{"compound": "Co3CuNi", "space_group": "No. 8", "method": "r2SCAN+rVV10", "density of electronic states g(E) within roughly 0.4 eV on either side of the Fermi level [states/eV per atom]": 0.799, "electron spin polarization in an energy window around EF [%]": -66.60, "maximum local spin moment [Bohr magnetons]": 1.963, "mixing energy relative to Co4Ni and Cu4Ni in the I4/m structure [meV/atom]": 65.87}
{"compound": "TaMo7N8", "space_group": "No. 8", "system": "O at the N position (site 5 of 6), 1 in 16", "method": "DFT (r2SCAN)", "density of electronic states g(E) within roughly 0.4 eV on either side of the Fermi level [states/eV per atom]": 0.357}